| Formula | Symmetry | System | Theory | Remark | Result |
|---|---|---|---|---|---|
| S-segregated Ru(0001)/TiN(001) coincidence interface | - | Γ = 1/1.01 atoms/nm², 16:11 interface supercell, twisted by 4.3°, TiN lattice strained 3.1% and -0.2% | DFT-r2SCAN | not checked against measurements; an idealized interface, with no sites tried inside the TiN | solute segregation energy to the free Ru fracture surface relative to a substitutional site in bulk Ru (negative if bound) -4.84 eV |
| Al | Fm-3m | pair of substitutional titanium (replacing aluminum) and interstitial hydrogen atoms, separated by 4.32 Å, 1 host atom adjacent to both, 4 Al around H, 108-site supercell | PBEsol on rescaled r2SCAN geometries | not checked against measurements; may not be converged with the k-mesh | binding energy (positive for attraction) -0.015 eV |
| HfSiO4 | I41/amd | Al on Si's site next to interstitial H, charge +1, spin 1/2, about C1 symmetry, nucleus: O with 1 Si at 1.64 Å and 2 Hf at 2.17 to 2.31 Å, 2.77 Å from the atom with the most spin | DFT-HSE06 | - | smallest-magnitude principal value of the ¹⁷O hyperfine tensor -0.01 MHz; intermediate-magnitude principal value of the ¹⁷O hyperfine tensor 0.12 MHz; largest-magnitude principal value of the ¹⁷O hyperfine tensor -13.1 MHz; core spin-polarisation contribution to A_iso(¹⁷O) 3.40 MHz |
| Ga-Zn-O in the amorphous phase (Ga:Zn at. ratio 1:2) | - | Zn atom (with a share of the trapped electrons; neighbours O at 2.00, 2.01 and 2.03 Å; nearest metal Zn at 2.53 Å; 4.54 Å from the defect) at interstitial H (charge -1; as a hydroxyl; nearest metals Zn at 2.4 Å, Ga at 2.6 Å, Zn at 2.6 Å, Ga at 2.6 Å and Zn at 3.0 Å) | DFT-r2SCAN | not checked against measurements; a learned potential made the glass; metals trap two of the electrons, and in HSE06 such forms are almost never as stable as charge +1; without the cell's charged background, about 0.2 eV higher per unit of positive charge; with the core hole its sign may differ | initial-state Zn 1s core-level shift (CLS) from the mean Zn binding energy in the defect-free film 0.23 eV; initial-state ΔBE(Zn 1s) vs. the same atom without the defect 0.20 eV |
| bare Pt(111) substrate | - | ordered monolayer of the phosphonic acid C10H6F17O3P (R-PO(OH)2 → RPO3* + H2, R = 1H,1H,2H,2H-perfluorodecyl), 2.5 × 10¹⁴ molecules/cm², 1 per cell | optB88-vdW on rev-vdW-DF2 geometries | not checked against measurements | monolayer formation energy per molecule from the uncoated substrate and the vapor (negative values favorable) -0.87 eV |
| single Hf adatom at a close-packed step on vicinal Ta(110) | - | - | DFT-PBEsol | - | first-neighbour Ta distance at the step foot 2.73 Å; Bader charge at the step's foot 0.42 e; magnitude of the Hirshfeld spin moment at the step's foot 0.00 μ_B |
| wurtzite AlN | - | Ge_Al-Si_Al pair, charge -1, spin 1/2, about Cs symmetry, nucleus: N with 3 Al at 1.83 to 1.87 Å and 1 Ge at 2.03 Å, 2.03 Å from the atom with the most spin, mean of 2 alike | DFT-HSE06 | this charge is never the stable one | isotropic part of the nitrogen-14 hyperfine tensor 5.63 MHz; ¹⁴N anisotropic hyperfine constant b (A∥ = a + 2b) 2.07 MHz; ¹⁴N NQCC 0.96 MHz; ηQ 0.23; spin-up minus spin-down electron count in the atom's Voronoi cell 0.043 electrons; atomic s spin population ρs (PAW sphere) 0.002 electrons |
| (La, Na) co-doped SrZrO3 perovskite (1 La and 1 Na on Sr sites per 8 f.u.) | - | most stable configuration found, stress-free, Pm symmetry, pseudocubic setting (a ≤ b ≤ c) | PBEsol on r2SCAN+rVV10 geometries | this method missed its lab check | optical dielectric constant ε_opt (E ∥ a) 4.71; b-axis optical permittivity 4.67; high-frequency dielectric constant along c 4.69 |
| aqueous Zn-Se scission with HCl as the etching species (Zn(OH)(H2O)2-SeH cluster for ZnSe) | - | 3 additional explicit water molecules, 1 M preassociated etchant, incoming ligand binds to the metal first | ωB97M-V/C-PCM//B3LYP-D4 | this method missed its lab check; the change with temperature is unreliable; the metal has fewer neighbors than in many solids, so may react far more easily than its film; the metal may hold too few waters; ωB97M-V's barriers on metals are below measured ones | per-bond log10 TST rate (rate in s⁻¹) for 1 M preassociated etchant at T = 80 °C 4.0 |
| protonolysis reaction B(CH3)3(g) + CH3OH(g) → B(CH3)2(OCH3)(g) + CH4(g) | - | - | ωB97X-D3(BJ) | - | B–O internuclear separation for the new bond in the first-listed product 1.37 Å; Mayer bond order between the newly bonded B and O atoms in the first product 1.35; q_Hirshfeld(B) in product 1 0.22 e; r(H–C) for the bond formed in the second product 1.10 Å; BO_Mayer(H–C) of the new bond in product 2 1.00 |
| In-Ga-O in the amorphous phase (In:Ga at. ratio 1:1) | - | O atom (bonded to 3 Ga; 3.08 Å from the defect) at an O vacancy holding one H (charge -1; as H on metal; the missing O was bonded to 3 In and 1 Ga; nearest metals Ga at 1.5 Å, In at 2.4 Å, In at 2.4 Å, In at 2.5 Å and Ga at 3.6 Å) | DFT-r2SCAN | such values missed their lab check; a learned potential made the glass; it may ionize in a larger cell; metals trap two of the electrons, and in HSE06 such forms are almost never as stable as charge +1 | C_Q (e²qQ/h) of ¹⁷O 6.97 MHz; asymmetry parameter η of the electric field gradient tensor 0.15 |
| ZrC | Fm-3m | Fe migration by the vacancy mechanism, on C's site, paired with a vacancy of C, rich limits set by the pure elements or spontaneous vacancies, ignoring other compounds | RPBE on r2SCAN geometries | the same calculation in r2SCAN missed its lab check; diffusion in real samples may be far faster | Q with thermal equilibrium vacancies (Zr-rich limit) 1.71 eV; Q with thermal equilibrium vacancies (C-rich limit) 2.59 eV |
| aqueous-phase Si–O bond scission in the SiO2 cluster model Si(OSiH3)3-OSiH3 by HF in the presence of HCl | - | 3 extra explicit H2O, [preassociated etchant] = 1 M, associative mechanism | ωB97M-V/SMD//B3LYP-D4 | this method missed its lab check | Gibbs energy of activation at 25 °C taken as the largest increase from the reactants or any preceding minimum 67.4 kJ mol⁻¹; per-bond log10 TST rate (rate in s⁻¹) for 1 M preassociated etchant at T = 25 °C 1.0 |
| Ru(0001)-(2×2)-O (hcp hollow, 1/4 ML) | - | band of the skeletal bend at N bonded to two C and two Ru (the higher in wavenumber of 2 such; one mode per cell) at the reacting site after the step SiMe3(NMe2) → SiMe3* + NMe2*, lateral cell size 1.0 nm² | DFT-PBEsol | such values missed their lab check in r2SCAN+rVV10; the product may have lower forms | harmonic normal-mode frequency 537 cm-1 |
| the reaction Ru(acac)2(CO)* → Ru(acac)(CO)* + acac* on Al/Ru-terminated RuAl(110) | - | acac: acetylacetonate | r2SCAN+rVV10//rev-vdW-DF2 | this method puts whole depositions too far uphill; the slab's lower magnetic state isn't used | reaction energy at infinite separation of the adsorbed species -0.53 eV |
| HCl-covered 4H-SiC(11-20) (11.2 HCl per nm², starting from the bare surface) | - | lateral cell area of 1.07 nm² | HSE06//r2SCAN+rVV10 | a rebuilt layer, which a real surface needn't reach; r2SCAN+rVV10 missed its lab check on level shifts | VBM of the upper half of the slab vs. vacuum -7.68 eV; E_LUMO − E_vac for the upper half of the slab -3.69 eV |
| amorphous Y2O3 | - | reaction Y-O + NH3 → Y-NH2 + H-O of one molecule with one Y-O bond, at one 2.33 Å bond picked for a low product, with the attacked Y bonded to 7 O, and the leaving O to 4 Y at angles of 103°, 132° and 139° to the bond | r2SCAN on r2SCAN+rVV10 geometries | barely checked against measurements; a learned potential made the glass; other bonds change too; probably about 0.2 eV too low, to judge by coupled cluster on molecules; the search is unsure in glasses with a metal | barrier to reaction from the molecule's energetically most favourable state beside the bond 0.29 eV |
| zinc-blende CdTe | - | Gd_Cd, using elemental reference phases for the atomic chemical potentials | rev-vdW-DF2 with HSE06 band edges | the guest's 4f shell is frozen; not checked against measurements | defect formation enthalpy with the Fermi energy at midgap -1.48 eV; most stable charge state with the Fermi level at midgap 1 e |
| hexagonal La2O3 | - | In_La, using elemental reference phases for the atomic chemical potentials | rev-vdW-DF2 with HSE06 band edges | not checked against measurements | defect formation enthalpy with the Fermi energy at midgap 5.55 eV; most stable charge state with the Fermi level at midgap 0.00 e |
| HfO4Zr | Pc | Al_Zr-Ti_Hf pair, alloy with ordered site occupancies, energetically preferred defect structure taken separately for each charge | DFT-r2SCAN | not checked against measurements | relaxation volume at charge -2, Fermi level at the top of the valence band -0.8 Å^3; ΔV_rel (q = -2, EF = EC) -5.0 Å^3 |
| Al2Pt | Fm-3m | CaF2-type, under pure shear stress on (110) along [1-10] | DFT-PBEsol | past the first instability in r2SCAN | shear stress (true) at 35% applied shear strain 14.4 GPa; shear stress (true) at 38.5% applied shear strain 16.6 GPa; shear stress (true) at 42% applied shear strain 18.5 GPa; shear stress (true) at 42.9% applied shear strain 19.1 GPa |
| Zr | P6_3/mmc | interstitial chromium (Cr_i) diffusion | DFT-r2SCAN | not checked against measurements; activation energies built on it missed their lab check | migration energy along [001] 0.18 eV |
| beta-N4Si3 | - | Al_Si-Hf_Si pair, charge 0, spin 1/2, about Cs symmetry, nucleus: Hf with 5 N at 1.97 to 2.78 Å, part of the defect, 2.02 Å from the atom with the most spin | DFT-HSE06 | the isotropic part lacks core polarization | A_iso(¹⁷⁷Hf) -26.5 MHz; dipolar ¹⁷⁷Hf hyperfine coupling constant T (A∥ = a_iso + 2T) 5.33 MHz |
| the aqueous cleavage of the Si-Ge bond of Si(GeH3)2(OH)-GeH3 (a cluster model of SiGe) by HF with H3O⁺ | - | 3 further explicit waters, etchant at 1 mol/L, its parts already together, associative path | LC-ωPBE-D3(BJ)/SMD//B3LYP-D4 | this method missed its lab check; the change with temperature is unreliable; ωB97M-V's barriers for Ge and SiGe are far above those from measured etch rates | per-bond log10 TST rate (rate in s⁻¹) for 1 M preassociated etchant at T = 80 °C -7.7 |